First-principles data

compound & case & theory & r$_{min}$(Re–O), charge state q = +1 [Å] & distance of the Re atom from the lattice site, charge +1 [Å] & r$_{min}$(Re–O), charge state q = 0 [Å] & distance of the Re atom from the lattice site, charge 0 [Å] & r$_{min}$(Re–O), charge state q = -1 [Å] & distance of the Re atom from the lattice site, charge -1 [Å] \\
\hline
magnesium aluminum oxide spinel & Re$_{\mathrm{Al}}$ & DD-RSH-CAM & 2.00 & 0.00 & 2.06 & 0.00 & 2.13 & 0.01 \\
rhombohedral perovskite LAO & Re$_{\mathrm{Al}}$ & DFT-HSE06 & 1.98 & 0.00 & 2.02 & 0.00 & 2.05 & 0.00 \\